* α-Bi2O3 (P21/c), -2% uniaxial strain along [100]: GW (G₀W₀@HSE06) calculated band gap 3.6 eV [lab value: unstrained Bi2O3 (α, monoclinic, P21/c): band gap = 2.85 eV]